First-principles data

Crystal & Symmetry & Theory & Result \\
\hline
Hf2In2Ir3 & #166 & DFT-r2SCAN & electric field gradient Vzz at Hf 23.4 ×10²¹ V/m²; electric field gradient asymmetry η at the hafnium nucleus 0.00; magnitude of e²qQ/h at the Hf site 1904 MHz; Hf NQR frequency ν_NQR (highest line) 408 MHz; electric field gradient Vzz at In -9.44 ×10²¹ V/m²; electric field gradient asymmetry η at the indium nucleus 0.00 \\
TlRuO4Cl & C2/m & r2SCAN+rVV10 shifted to the HSE06 gap & real part of the refractive index for E ∥ b at 589 nm 2.18; RI at 589 nm (vibration direction 47° from a) 2.37; refractive index n for 589 nm light polarised at 35° to the c axis 5.02 \\
AlHf3N2 & #194 & DFT-r2SCAN & distance between the nearest hafnium and nitrogen atoms 2.24 Å; distance between the nearest aluminum and hafnium atoms 2.92 Å \\
AsPd3Sr & #129 & DFT-r2SCAN & magnitude of e²qQ/h at the As site 2.23 MHz; As NQR frequency ν_NQR (highest line) 1.11 MHz \\
Au2GaGeLa & #129 & DFT-r2SCAN & shear modulus 39.6 GPa; Young's modulus of elasticity 105 GPa; transverse contraction ratio 0.33; density ρ 10.8 g cm⁻³; bulk modulus (K) 102 GPa; universal anisotropic index 0.63 \\
Cl3OY2 & #12 & r2SCAN+rVV10 & electron density-of-states effective mass 4.1 m_e; effective conduction band density of states (300 K) 2.1e+20 cm⁻³; splitting between the lowest and second-lowest conduction bands 0.38 eV; mh 23 m_e; density-of-states mass md* for holes 20 m_e; effective DOS Nv (T = 300 K) 2.2e+21 cm⁻³ \\
NH4MnPO4·H2O & #31 & r2SCAN+U+rVV10 & magnitude of e²qQ/h at the Mn site 7.15 MHz; Mn NQR frequency ν_NQR (highest line) 1.92 MHz; electric field gradient Vzz at P -1.62 ×10²¹ V/m²; electric field gradient asymmetry η at the phosphorus nucleus 0.93 \\
InNb6Te8 & #174 & DFT-r2SCAN & interband imaginary permittivity ε″ at 0.5 eV 1.7; interband imaginary permittivity ε″ at 0.75 eV 3.9; interband imaginary permittivity ε″ at 1 eV 13; interband imaginary permittivity ε″ at 1.25 eV 13; interband imaginary permittivity ε″ at 1.5 eV 13; interband imaginary permittivity ε″ at 2 eV 17 \\